Computed values

HISS predicts that •C(C)_3 defect near the interface of SiO₂ on diamond(111) (0.9 Å into the diamond from interface 1, Fermi level at the VBM of diamond, against H2 molecules) (remark: one site in one model; not checked against measurements) has a formation energy in charge state +1, referenced to the H-passivated site of 2.21 eV, a formation energy in charge state 0, referenced to the H-passivated site of 2.29 eV and a formation energy in charge state -1, referenced to the H-passivated site of 6.02 eV.